Relaxed structures from a DFT study of an In vacancy near the interface of Al2O3 on In0.5Ga0.5As(110)

They can include metastable forms and reference structures, such as a clean host or a free molecule. Learned potentials proposed many of the starting structures, and made any amorphous part.

A periodic cell (Al60As54Ga30H4In23O90, charge -1), relaxed in r2SCAN:
261
Lattice="11.849 0 0 0 12.4576 0 0.4713 -0.3127 30.4117" pbc="T T T"
As 1.594 4.155 0.145
As 1.583 8.219 0.174
As 7.379 8.258 0.185
As 1.622 0.007 0.292
As 7.843 4.157 0.431
Ga 3.086 6.19 0.489
Ga 9.084 1.914 0.674
Ga 8.924 6.462 0.692
Ga 8.933 10.042 0.738
Ga 2.741 2.151 0.827
Ga 2.682 10.29 0.774
As 7.72 12.296 0.776
H 8.456 12.306 2.099
In 0.24 8.217 2.446
In 0.35 4.155 2.504
In 6.17 4.182 2.519
In 6.079 8.208 2.48
As 4.379 10.223 2.532
In 0.135 12.38 2.476
In 5.706 12.42 2.546
As 10.499 2.068 2.643
As 4.442 2.194 2.562
As 4.444 6.162 2.589
As 10.45 6.173 2.581
As 10.428 10.263 2.661
As 1.881 -0.003 4.471
As 7.4 12.405 4.545
Ga 8.923 1.905 4.581
Ga 3.076 6.02 4.649
As 1.78 8.222 4.578
As 7.666 8.26 4.603
Ga 8.892 10.425 4.624
Ga 3.056 2.247 4.653
As 7.721 4.096 4.654
Ga 9.119 6.211 4.713
Ga 3.106 10.306 4.656
As 1.508 4.13 4.862
In 0.598 0.084 6.677
As 10.087 1.199 6.712
As 4.416 2.059 6.746
In 6.062 4.092 6.706
As 10.509 5.927 6.711
As 4.451 6.159 6.715
In 0.251 7.934 6.661
In 6.053 8.222 6.681
As 4.466 10.315 6.708
As 10.147 11.047 6.704
In 5.989 -0.013 6.762
As 1.527 4.087 8.461
Ga 3.014 6.029 8.75
Ga 9.101 6.196 8.71
As 7.693 8.265 8.737
Ga 3.055 2.218 8.85
As 7.711 4.082 8.756
As 1.732 8.245 8.779
Ga 3.108 10.31 8.767
Ga 8.91 10.438 8.804
As 1.857 -0.006 8.901
As 7.454 -0.048 8.937
Ga 8.936 1.907 8.866
In 0.223 4.1 10.717
As 4.466 6.152 10.77
In 6.08 8.217 10.813
In 11.941 8.247 10.833
As 4.463 10.276 10.822
As 10.342 10.345 10.82
In 11.949 -0.037 10.862
As 4.426 2.088 10.934
As 10.379 2.057 10.878
In 6.105 4.097 10.853
As 10.389 6.138 10.858
In 5.912 -0.029 11.023
Ga 3.12 6.158 12.833
Ga 8.911 10.355 12.838
As 1.762 -0.079 12.917
Ga 8.992 2.037 12.944
As 1.734 4.103 12.912
Ga 9.024 6.17 12.93
As 1.738 8.239 12.889
As 7.625 8.222 12.938
Ga 3.128 10.301 12.868
As 7.588 -0.007 13.031
Ga 3.096 2.042 13.019
As 7.623 4.118 13.002
As 10.271 10.293 14.85
In 11.861 -0.109 14.857
In 11.952 8.323 14.938
As 4.574 10.392 14.871
As 10.464 2.054 14.954
In 12.049 4.112 15.018
As 4.374 6.166 14.962
As 10.434 6.176 14.994
In 6.006 8.214 15.02
In 5.997 4.088 15.095
As 4.449 1.998 15.161
In 6.239 -0.004 15.324
Ga 2.622 6.459 16.683
Ga 3.033 10.321 16.742
As 1.605 -0.089 16.932
Ga 8.935 10.275 16.919
Ga 2.804 2.029 17.02
As 7.911 3.857 16.97
Ga 9.021 6.04 16.998
As 7.574 8.073 17.162
As 1.393 8.491 17.15
Ga 9.564 1.82 17.253
As 1.501 4.259 17.319
As 7.83 -0.005 17.455
H 3.994 10.451 17.996
H 7.173 3.967 18.291
O 3.598 6.625 18.325
O 10.341 9.969 18.285
O 10.801 2.79 18.445
O 3.412 1.431 18.908
O 9.982 5.526 18.856
O 10.469 0.452 19.071
O 4.989 4.045 19.141
Al 11.336 4.404 19.069
Al 10.997 11.321 19.204
Al 2.112 0.126 19.292
Al 3.794 5.263 19.395
Al 3.872 7.827 19.578
Al 7.049 8.423 19.61
O 5.17 9.008 19.578
Al 9.75 9.082 19.721
O 8.056 9.852 19.683
O 0.803 11.158 19.738
O 8.772 7.64 19.88
Al 11.168 1.796 19.96
Al 4.033 2.663 19.999
O 6.276 11.544 20.07
O 2.787 4.062 20.24
O 1.114 1.345 20.278
Al 9.013 6.006 20.255
Al 4.863 10.595 20.329
O 3.209 11.267 20.263
O 5.946 2.279 20.421
Al 6.253 3.996 20.395
O 0.733 5.691 20.429
O 2.313 8.349 20.359
O 7.358 5.367 20.54
O 4.527 6.476 20.524
Al 1.899 10.091 20.545
O 10.952 3.587 20.731
O 11.299 8.521 20.666
Al 6.325 0.653 20.764
O 10.077 10.715 20.766
Al 8.115 11.178 20.762
Al 0.802 7.379 20.907
O 8.054 0.503 21.119
O 6.702 7.926 21.388
Al 1.672 4.596 21.502
Al 5.944 6.3 21.608
O 10.681 1.181 21.704
O 3.557 2.127 21.688
Al 1.865 1.766 21.806
O 5.456 4.479 21.922
O 9.839 5.91 21.878
Al 11.187 9.929 21.974
O 5.25 0.391 22.084
O 4.984 10.163 22.105
Al 9.021 1.387 22.24
Al 10.229 4.176 22.246
O 1.197 9.945 22.161
O 7.768 10.461 22.393
O 1.145 3.183 22.533
Al 6.463 9.234 22.545
O 8.756 3.122 22.611
O 2.633 5.419 22.729
O 0.58 7.067 22.722
O 1.427 0.479 22.973
Al 4.832 1.952 23.007
Al 10.638 7.13 23.011
Al 11.478 0.402 23.07
O 5.206 6.575 23.178
O 10.424 8.859 23.178
Al 4.765 11.583 23.242
Al 4.333 5.009 23.347
O 11.041 11.221 23.298
O 8.949 0.414 23.721
O 11.14 4.367 23.736
Al 1.975 9.645 23.724
O 2.903 8.163 23.831
O 6.463 1.944 23.896
Al 1.972 6.602 23.925
Al 7.965 11.36 23.949
Al 7.607 3.281 24.115
O 4.287 3.398 24.059
O 3.219 10.873 24.145
O 4.099 0.713 24.169
O 6.147 8.719 24.181
O 6.267 11.664 24.191
Al 0.478 2.976 24.32
O 11.194 1.537 24.384
Al 4.538 7.633 24.411
Al 2.355 0.549 24.503
O 10.137 6.698 24.636
Al 10.721 10.015 24.597
O 6.943 4.741 24.652
O 3.607 6.011 24.92
O 0.702 9.658 24.912
O 2.075 2.224 24.968
O 8.864 10.243 24.956
Al 9.513 1.255 25.241
Al 6.01 0.636 25.288
Al 11.245 5.32 25.281
O 8.833 2.899 25.353
O 0.916 6.386 25.399
Al 3.705 2.777 25.596
O 12.106 3.826 25.877
Al 6.566 8.503 25.901
O 7.733 0.446 25.968
Al 3.34 11.02 25.986
O 2.064 -0.215 26.057
O 7.538 7.006 26.073
O 4.832 8.169 26.13
Al 9.289 7.024 26.172
O 5.037 1.796 26.344
Al 6.867 5.303 26.284
O 4.952 11.464 26.308
O 10.779 10.315 26.363
Al 3.789 5.598 26.654
O 3.002 3.975 26.755
O 10.207 5.635 26.776
O 2.532 9.698 26.826
Al 0.66 9.941 26.77
Al 8.995 10.09 26.79
O 10.098 1.399 26.889
O 7.146 9.813 26.928
O 5.387 5.429 27.07
Al 1.19 6.816 27.149
Al 9.001 3.044 27.158
Al 1.333 3.66 27.288
O 9.465 8.365 27.296
O 2.91 6.956 27.435
O 7.751 4.307 27.48
Al 3.748 8.556 27.524
O 12.155 8.275 27.579
Al 7.942 0.334 27.737
Al 5.772 10.732 27.701
O 0.959 1.956 27.828
Al 1.775 0.298 27.863
O 0.75 5.272 27.953
O 0.506 11.436 27.961
O 9.091 11.455 27.984
Al 4.985 1.216 28.095
O 3.423 0.544 28.236
O 6.3 -0.125 28.304
Al 11.101 1.84 28.253
O 8.05 1.989 28.271
O 10.422 3.493 28.312
Al 10.867 5.199 28.371
O 4.746 9.581 28.483
Al 10.681 8.247 28.639
Al 10.738 11.47 28.804
Al 6.973 3.326 28.865
O 5.445 2.585 29.025
O 10.529 6.602 29.36
O 10.714 0.693 29.509
O 10.597 9.806 29.502
H 4.61 5.909 29.734

A periodic cell (Al60As54Ga30H4In23O90, charge -1), relaxed in r2SCAN:
261
Lattice="11.849 0 0 0 12.4576 0 0.4713 -0.3127 30.4117" pbc="T T T"
As 1.629 4.142 0.158
As 1.627 8.257 0.19
As 7.355 8.275 0.197
As 1.636 0.006 0.319
As 7.801 4.161 0.443
Ga 3.089 6.196 0.484
Ga 9.069 1.93 0.708
Ga 8.89 6.462 0.691
Ga 8.921 10.048 0.748
Ga 2.729 10.318 0.831
As 7.708 12.311 0.812
Ga 2.761 2.128 0.881
H 8.512 12.319 2.097
In 0.257 8.231 2.447
In 0.342 4.15 2.49
In 6.092 4.186 2.508
In 6.052 8.219 2.491
In 0.156 12.409 2.51
As 4.407 6.19 2.588
As 10.448 6.188 2.556
As 4.401 10.292 2.63
As 10.442 10.275 2.646
In 5.831 -0.013 2.736
As 10.493 2.089 2.666
As 4.416 2.159 2.673
As 1.712 0 4.644
As 7.657 4.101 4.61
Ga 3.043 6.065 4.647
As 1.737 8.228 4.618
As 7.659 8.233 4.604
As 7.613 -0.029 4.688
Ga 2.962 2.187 4.73
Ga 9.084 6.134 4.659
Ga 3.03 10.328 4.697
Ga 8.995 10.321 4.673
Ga 9.072 2.031 4.765
As 1.473 4.183 4.867
In 11.907 0.12 6.69
As 10.522 2.393 6.718
In 6.053 4.128 6.699
As 10.472 5.997 6.704
As 4.421 6.184 6.712
In 6.038 8.228 6.671
In 11.94 8.178 6.661
As 4.452 10.348 6.712
As 10.398 10.377 6.7
In 6.023 -0.012 6.77
As 4.412 2.076 6.759
As 1.498 4.133 8.447
As 1.706 0.003 8.749
Ga 9.084 2.02 8.678
As 1.706 8.245 8.736
As 7.683 8.232 8.723
Ga 3.04 10.334 8.736
Ga 9.011 10.333 8.74
As 7.654 -0.029 8.813
Ga 2.979 2.164 8.807
As 7.641 4.078 8.794
Ga 2.99 6.064 8.75
Ga 9.063 6.107 8.752
In 0.226 4.09 10.725
As 4.478 10.337 10.749
In 11.962 -0.015 10.829
As 10.369 2.073 10.838
As 4.437 6.174 10.775
In 6.059 8.221 10.797
In 11.959 8.257 10.814
As 10.356 10.35 10.815
In 6.029 -0.01 10.871
As 4.409 2.05 10.874
In 6.04 4.1 10.87
As 10.392 6.148 10.862
Ga 3.112 6.166 12.84
Ga 3.162 10.319 12.826
Ga 8.908 10.359 12.816
As 1.759 -0.083 12.897
Ga 8.999 2.041 12.907
As 1.753 4.095 12.901
Ga 9.006 6.168 12.922
As 7.611 8.232 12.919
As 1.752 8.259 12.873
As 7.585 0.004 12.985
Ga 3.114 2.015 12.991
As 7.605 4.116 12.989
In 11.86 -0.11 14.841
As 10.261 10.297 14.836
As 10.46 2.057 14.934
In 11.957 8.336 14.917
As 4.576 10.4 14.85
In 12.051 4.109 14.999
As 4.372 6.172 14.963
As 10.437 6.183 14.976
In 6.005 8.219 15.013
As 4.448 1.998 15.145
In 5.994 4.089 15.092
In 6.245 0.001 15.288
Ga 2.615 6.459 16.678
Ga 3.034 10.326 16.724
As 1.6 -0.088 16.921
Ga 8.931 10.277 16.911
Ga 2.8 2.029 17.008
As 7.912 3.862 16.961
Ga 9.025 6.044 16.986
As 1.392 8.498 17.134
Ga 9.562 1.824 17.238
As 7.573 8.075 17.155
As 1.493 4.26 17.308
As 7.824 0 17.431
H 3.999 10.455 17.975
H 7.182 3.976 18.285
O 3.586 6.625 18.323
O 10.333 9.969 18.281
O 10.796 2.789 18.439
O 3.404 1.431 18.901
O 9.977 5.527 18.852
O 10.459 0.45 19.07
O 4.983 4.044 19.138
Al 11.33 4.403 19.066
Al 10.989 11.32 19.203
Al 2.105 0.126 19.284
Al 3.787 5.262 19.393
Al 3.863 7.827 19.576
Al 7.042 8.423 19.607
O 5.162 9.008 19.574
Al 9.742 9.081 19.717
O 8.049 9.853 19.679
O 0.796 11.157 19.732
O 8.764 7.639 19.876
Al 11.159 1.794 19.956
Al 4.024 2.661 19.995
O 6.271 11.545 20.067
O 2.78 4.061 20.236
O 1.106 1.344 20.273
Al 9.005 6.005 20.25
Al 4.857 10.595 20.326
O 3.202 11.263 20.253
O 5.939 2.277 20.418
Al 6.245 3.994 20.395
O 0.723 5.688 20.424
O 2.303 8.348 20.355
O 7.35 5.366 20.537
O 4.52 6.476 20.521
Al 1.89 10.09 20.541
O 10.942 3.585 20.727
O 11.291 8.519 20.663
Al 6.317 0.652 20.764
O 10.07 10.713 20.764
Al 8.107 11.176 20.762
Al 0.793 7.376 20.905
O 8.047 0.502 21.119
O 6.693 7.927 21.386
Al 1.664 4.594 21.499
Al 5.936 6.3 21.607
O 10.673 1.18 21.703
O 3.548 2.125 21.684
Al 1.856 1.764 21.802
O 5.447 4.479 21.921
O 9.831 5.908 21.874
Al 11.179 9.927 21.973
O 5.242 0.389 22.082
O 4.976 10.163 22.103
Al 9.013 1.385 22.24
Al 10.221 4.174 22.244
O 1.19 9.944 22.158
O 7.76 10.459 22.392
O 1.137 3.18 22.53
Al 6.454 9.233 22.545
O 8.748 3.121 22.611
O 2.624 5.418 22.726
O 0.571 7.064 22.72
O 1.417 0.477 22.968
Al 4.823 1.95 23.006
Al 10.629 7.127 23.01
Al 11.469 0.4 23.069
O 5.196 6.575 23.177
O 10.417 8.856 23.177
Al 4.756 11.582 23.242
Al 4.324 5.007 23.346
O 11.034 11.218 23.297
O 8.941 0.413 23.722
O 11.132 4.365 23.734
Al 1.966 9.644 23.723
O 2.893 8.161 23.829
O 6.453 1.942 23.895
Al 1.963 6.6 23.924
Al 7.958 11.359 23.948
Al 7.599 3.278 24.116
O 4.277 3.396 24.057
O 3.209 10.873 24.144
O 4.09 0.711 24.166
O 6.136 8.718 24.181
O 6.26 11.664 24.189
Al 0.47 2.974 24.319
O 11.185 1.534 24.384
Al 4.527 7.632 24.41
Al 2.345 0.544 24.499
O 6.934 4.74 24.65
O 10.126 6.695 24.634
Al 10.714 10.013 24.597
O 3.596 6.008 24.917
O 0.693 9.654 24.913
O 2.066 2.22 24.966
O 8.859 10.243 24.955
Al 9.505 1.254 25.245
Al 6.003 0.635 25.288
Al 11.234 5.317 25.28
O 8.824 2.898 25.354
O 0.905 6.383 25.399
Al 3.694 2.775 25.595
O 12.096 3.824 25.877
Al 6.555 8.5 25.902
O 7.724 0.446 25.971
Al 3.329 11.019 25.989
O 2.047 -0.219 26.051
O 7.527 7.003 26.073
O 4.821 8.164 26.13
Al 9.278 7.021 26.171
O 5.025 1.792 26.343
Al 6.857 5.3 26.283
O 4.943 11.461 26.305
O 10.772 10.313 26.364
Al 3.777 5.595 26.652
O 2.989 3.973 26.753
O 10.198 5.634 26.775
O 2.523 9.696 26.827
Al 0.652 9.938 26.774
Al 8.987 10.091 26.789
O 10.09 1.403 26.893
O 7.139 9.812 26.924
O 5.375 5.421 27.066
Al 8.991 3.041 27.161
Al 1.178 6.812 27.151
Al 1.321 3.657 27.29
O 9.454 8.364 27.293
O 2.898 6.952 27.435
O 7.739 4.304 27.48
Al 3.737 8.553 27.528
O 12.145 8.271 27.586
Al 7.931 0.333 27.742
Al 5.764 10.729 27.697
O 0.946 1.955 27.832
Al 1.76 0.298 27.855
O 0.738 5.269 27.959
O 0.498 11.433 27.969
O 9.082 11.454 27.985
Al 4.969 1.209 28.096
O 3.409 0.53 28.227
O 6.288 -0.128 28.304
Al 11.087 1.838 28.265
O 8.038 1.987 28.274
O 10.409 3.493 28.321
Al 10.853 5.199 28.373
O 4.743 9.577 28.478
Al 10.665 8.247 28.64
Al 10.728 11.47 28.81
Al 6.957 3.323 28.864
O 5.431 2.578 29.025
O 10.509 6.602 29.36
O 10.706 0.688 29.516
O 10.581 9.804 29.504
H 4.617 5.915 29.733

A periodic cell (Al60As54Ga30H4In23O90, charge -1), relaxed in r2SCAN:
261
Lattice="11.849 0 0 0 12.4576 0 0.4713 -0.3127 30.4117" pbc="T T T"
As 1.582 8.175 0.171
As 7.331 8.237 0.224
As 1.612 12.371 0.289
As 7.775 4.166 0.454
Ga 3.009 6.11 0.479
Ga 9.082 1.935 0.696
Ga 8.9 6.444 0.708
Ga 2.778 2.027 0.762
Ga 8.951 10.029 0.753
Ga 2.721 10.23 0.763
As 7.768 12.273 0.801
H 8.581 12.315 2.08
In 0.235 4.161 2.225
As 4.521 1.972 2.489
In 6.088 4.087 2.542
In 0.28 8.213 2.465
In 0.175 12.374 2.507
As 10.44 6.202 2.59
In 6.189 8.357 2.583
As 4.319 10.178 2.634
As 10.514 2.065 2.66
As 10.453 10.243 2.665
In 5.895 12.261 2.703
As 3.98 5.743 2.752
As 2.219 4.41 4.071
As 1.708 0.096 4.642
Ga 3.202 2.11 4.598
As 7.673 4.124 4.611
As 7.626 -0.037 4.677
As 7.682 8.205 4.696
As 1.611 8.437 4.723
Ga 9.003 10.342 4.706
Ga 9.061 2.049 4.78
Ga 9.134 6.149 4.792
Ga 3.017 10.458 4.763
Ga 3.075 6.542 4.98
In 11.868 0.167 6.722
As 4.438 2.105 6.732
As 10.538 2.406 6.693
In 6.08 4.145 6.707
As 10.598 5.865 6.723
As 4.458 10.407 6.741
As 10.391 10.413 6.731
In 6.048 0.036 6.785
In 11.786 8.182 6.783
In 6.061 8.335 6.782
As 4.501 6.248 6.883
As 1.53 4.16 8.424
As 1.71 0.033 8.744
Ga 9.086 2.098 8.673
Ga 9.103 6.2 8.67
As 7.664 0.046 8.829
Ga 2.971 2.213 8.805
As 7.665 4.153 8.793
Ga 2.957 6.118 8.847
As 1.692 8.287 8.752
As 7.715 8.293 8.792
Ga 3.024 10.386 8.769
Ga 8.994 10.417 8.772
In 0.21 4.142 10.687
In 11.965 0.032 10.828
As 10.373 2.114 10.825
As 4.447 6.213 10.821
As 10.391 6.192 10.835
In 6.052 8.276 10.825
In 11.955 8.298 10.841
As 4.477 10.374 10.769
As 10.365 10.397 10.829
In 6.024 0.035 10.88
As 4.417 2.087 10.86
In 6.046 4.141 10.857
Ga 3.155 10.369 12.834
Ga 8.911 10.406 12.824
As 1.758 -0.035 12.897
Ga 8.995 2.088 12.889
As 1.746 4.138 12.875
Ga 3.103 6.211 12.861
Ga 9.017 6.212 12.899
As 1.754 8.305 12.894
As 7.622 8.271 12.931
As 7.589 0.046 12.986
Ga 3.108 2.065 12.972
As 7.609 4.159 12.98
In 11.853 -0.068 14.833
As 10.262 10.335 14.845
As 10.455 2.098 14.913
In 11.96 8.379 14.937
As 4.581 10.437 14.853
In 12.052 4.144 14.978
As 4.367 6.202 14.976
As 10.444 6.22 14.967
In 6 8.252 15.007
As 4.441 2.028 15.134
In 5.983 4.12 15.07
In 6.246 0.038 15.287
Ga 2.607 6.487 16.683
Ga 3.049 10.368 16.731
As 1.588 -0.064 16.919
As 7.896 3.903 16.947
Ga 8.928 10.307 16.912
Ga 2.793 2.046 17
Ga 9.023 6.078 16.964
As 7.569 8.102 17.148
Ga 9.527 1.881 17.194
As 1.408 8.536 17.153
As 1.484 4.278 17.302
As 7.825 0.037 17.435
H 4.019 10.525 17.98
H 7.179 4.008 18.279
O 3.579 6.629 18.328
O 10.328 9.974 18.283
O 10.776 2.783 18.427
O 9.972 5.532 18.847
O 3.399 1.437 18.899
Al 11.313 4.395 19.041
O 10.439 0.443 19.103
O 4.976 4.048 19.136
Al 10.985 11.322 19.204
Al 2.097 0.136 19.278
Al 3.775 5.263 19.389
Al 3.857 7.827 19.581
Al 7.037 8.427 19.597
O 5.154 9.008 19.568
Al 9.736 9.083 19.715
O 8.043 9.856 19.679
O 0.793 11.162 19.729
O 8.758 7.642 19.877
Al 11.145 1.795 19.95
Al 4.019 2.663 19.992
O 6.266 11.549 20.058
O 2.776 4.06 20.24
Al 9.004 6.006 20.245
O 1.095 1.35 20.27
Al 4.85 10.601 20.306
O 3.196 11.273 20.258
O 5.933 2.283 20.417
Al 6.24 3.999 20.388
O 0.731 5.698 20.437
O 2.303 8.354 20.368
O 7.346 5.369 20.537
O 4.513 6.473 20.524
Al 1.886 10.097 20.537
Al 6.315 0.657 20.75
O 10.935 3.589 20.716
O 11.284 8.517 20.669
O 10.062 10.71 20.768
Al 8.108 11.183 20.755
Al 0.794 7.383 20.909
O 8.042 0.506 21.119
O 6.686 7.929 21.378
Al 1.662 4.597 21.5
Al 5.934 6.302 21.599
O 10.667 1.198 21.716
O 3.54 2.122 21.682
Al 1.845 1.768 21.798
O 5.448 4.477 21.922
O 9.829 5.908 21.874
Al 11.17 9.928 21.971
O 5.249 0.396 22.078
O 4.972 10.169 22.091
Al 9.004 1.392 22.239
Al 10.222 4.173 22.238
O 1.179 9.95 22.154
O 7.752 10.465 22.388
O 1.131 3.184 22.534
Al 6.447 9.237 22.531
O 8.74 3.129 22.614
O 2.623 5.417 22.733
O 0.568 7.073 22.728
O 1.409 0.479 22.967
Al 4.817 1.953 22.996
Al 10.625 7.13 23.004
Al 11.461 0.404 23.072
O 5.196 6.576 23.172
O 10.408 8.858 23.179
Al 4.756 11.585 23.228
Al 4.326 5.007 23.342
O 11.022 11.222 23.299
O 8.927 0.418 23.722
O 11.124 4.359 23.739
Al 1.957 9.642 23.711
O 2.888 8.162 23.829
O 6.446 1.949 23.895
Al 1.958 6.601 23.921
Al 7.947 11.361 23.94
Al 7.589 3.289 24.114
O 4.269 3.396 24.053
O 3.203 10.87 24.131
O 4.088 0.709 24.159
O 6.131 8.724 24.171
O 6.25 11.664 24.195
Al 0.466 2.973 24.327
O 11.179 1.532 24.395
Al 4.525 7.634 24.401
Al 2.344 0.541 24.49
O 10.126 6.696 24.631
Al 10.703 10.014 24.592
O 6.904 4.735 24.668
O 3.604 6.012 24.919
O 0.688 9.661 24.908
O 2.06 2.212 24.966
O 8.844 10.247 24.956
Al 9.493 1.26 25.239
Al 6 0.651 25.272
Al 11.233 5.313 25.279
O 8.812 2.905 25.356
O 0.906 6.382 25.4
Al 3.682 2.774 25.587
O 12.101 3.826 25.888
Al 6.55 8.506 25.89
O 2.052 -0.227 26.044
O 7.709 0.456 25.973
Al 3.321 10.999 25.967
O 7.516 7.003 26.067
O 4.817 8.172 26.122
Al 9.267 7.017 26.159
O 5.012 1.789 26.339
Al 6.839 5.304 26.297
O 4.922 11.448 26.318
O 10.76 10.296 26.362
Al 3.777 5.593 26.648
O 2.987 3.974 26.748
O 10.18 5.626 26.767
O 2.515 9.687 26.823
Al 0.643 9.932 26.763
Al 8.975 10.085 26.786
O 10.063 1.399 26.893
O 7.128 9.806 26.93
O 5.368 5.442 27.104
Al 1.179 6.81 27.147
Al 8.974 3.038 27.162
Al 1.323 3.656 27.317
O 9.44 8.355 27.292
O 2.899 6.947 27.443
O 7.725 4.301 27.489
Al 3.736 8.55 27.518
O 12.14 8.266 27.579
Al 7.921 0.331 27.739
Al 5.75 10.721 27.702
Al 1.751 0.291 27.826
O 0.927 1.934 27.802
O 0.72 5.28 27.961
O 0.485 11.426 27.953
O 9.073 11.449 27.982
Al 4.96 1.203 28.084
O 3.386 0.559 28.249
Al 11.077 1.832 28.249
O 6.278 -0.134 28.306
O 8.026 1.984 28.285
O 10.397 3.488 28.325
Al 10.835 5.197 28.362
O 4.731 9.565 28.493
Al 10.662 8.235 28.623
Al 10.718 11.461 28.805
Al 6.941 3.318 28.866
O 5.416 2.568 29.025
O 10.481 6.596 29.357
O 10.705 0.684 29.507
O 10.571 9.785 29.498
H 4.748 5.881 29.968
As 2.115 3.738 30.385
